optB86b-vdW on r2SCAN geometries gives dissolved Sc in Ti in P63/mmc (remark: the same calculation in r2SCAN missed its lab check on differences between solutes; this route is in doubt) an equilibrium Ea for diffusion via vacancies, from the ground-state site of 2.60 eV.
optB86b-vdW on r2SCAN geometries predicts that solute Os atoms in Al (aluminum) in #225 (remark: the same calculation in r2SCAN missed its lab check on differences between solutes) has an equilibrium Ea for diffusion via vacancies, from the ground-state site of 2.53 eV.
r²SCAN predicts that solute Cd atoms in Mo (molybdenum) in #229 (remark: this method missed its lab check on differences between solutes) has an equilibrium Ea for diffusion via vacancies, from the ground-state site of 4.04 eV.